Computed values

Calculations on Cl substituting for Te (site 1 of 3) in Sr6SeTe5 (C2/m) (1 in 15) with AM05 (remark: doubtful: it includes the strain energy of another functional's geometry) yield a substitution energy E$_{sub}$ of -0.2 eV.

Calculations on a substitutional calcium impurity at the strontium site in hexagonal Sr$_{2}$H$_{3}$NO$_{6}$ (P-62m, No. 189) (sublattice concentration 1/4) with PBEsol+D3(BJ) (remark: doubtful: it includes the strain energy of another functional's geometry) yield a substitution energy E$_{sub}$ of 0.1 eV.

With PBEsol, we obtain for a substitutional vanadium impurity at the tungsten site (site 2 of 2) in monoclinic Ta$_{2}$W$_{3}$C$_{5}$ (Cm, No. 8) (sublattice concentration 1/9) a substitution energy E$_{sub}$ of 0.4 eV.

Calculations on La substituting for Ba in BaMgAu (P-6m2) (1 in 8) with r2SCAN+SOC (remark: doubtful) yield a substitution energy E$_{sub}$ of 0.1 eV.

With WC, we obtain for a substitutional copper impurity at the gold site in cubic Zr$_{3}$Au$_{2}$Al (Fd-3m, No. 227) (sublattice concentration 1/8) (remark: doubtful: it includes the strain energy of another functional's geometry) a substitution energy E$_{sub}$ of 0.7 eV.

Calculations on a substitutional zirconium impurity at the yttrium site in monoclinic Ba$_{2}$CaYTe$_{4}$ (P2/m, No. 10) (sublattice concentration 1/4) with r2SCAN+rVV10 (remark: doubtful: it includes the strain energy of another functional's geometry) yield a substitution energy E$_{sub}$ of 2.3 eV.

With PBEsol, we obtain for a substitutional iridium impurity at the nickel site in tetragonal ZrNi$_{2}$Si$_{2}$ (I4/mmm, No. 139) (sublattice concentration 1/10) a substitution energy E$_{sub}$ of 0.0 eV.

Calculations on a substitutional zinc impurity at the silicon site in C40 chromium disilicide (P6$_{2}$22, No. 180) (sublattice concentration 1/18) with BEEF-vdW (remark: doubtful) yield a substitution energy E$_{sub}$ of 1.0 eV.

With r²SCAN, we obtain for a substitutional titanium impurity at the vanadium site in tetragonal NbV$_{2}$Ga$_{2}$ (P4/mbm, No. 127) (sublattice concentration 1/12) (remark: doubtful: it includes the strain energy of another functional's geometry) a substitution energy E$_{sub}$ of -0.5 eV.

With PBEsol, we obtain for a substitutional nickel impurity at the cobalt site (6-fold site) in hexagonal Co$_{2}$Al$_{5}$ (P6$_{3}$/mmc, No. 194) (sublattice concentration 1/8) a substitution energy E$_{sub}$ of 0.0 eV.

With PBEsol, we obtain for N substituting for S in PtS (P42/mmc) (under +1.5% of biaxial strain in the (001) plane, 1 in 16) a substitution energy E$_{sub}$ of 3.2 eV.

Calculations on a substitutional zinc impurity at the indium site (site 6 of 7) in tetragonal Ti$_{5}$In$_{11}$ (P4mm, No. 99) (sublattice concentration 1/22) with LDA (remark: doubtful: it includes the strain energy of another functional's geometry) yield a substitution energy E$_{sub}$ of 0.0 eV.

With LDA, we obtain for a substitutional phosphorus impurity at the silicon site (site 4 of 5) in monoclinic Si$_{4}$C (C2, No. 5) (sublattice concentration 1/32) (remark: doubtful: it includes the strain energy of another functional's geometry) a substitution energy E$_{sub}$ of 0.9 eV.

With HSE06, we obtain for a substitutional calcium impurity at the magnesium site in tetragonal MgHf$_{2}$Zr (P4mm, No. 99) (sublattice concentration 1/9) a substitution energy E$_{sub}$ of 0.9 eV.

Calculations on Ta substituting for W in WPt3 (P63/mmc) (1 in 6) with HSE06 (remark: doubtful: it includes the strain energy of another functional's geometry) yield a substitution energy E$_{sub}$ of -2.5 eV.

Calculations on Sb substituting for Ge in La3GeSe2 (C2/m) (1 in 5) with r2SCAN+SOC (remark: doubtful: it includes the strain energy of another functional's geometry) yield a substitution energy E$_{sub}$ of -0.6 eV.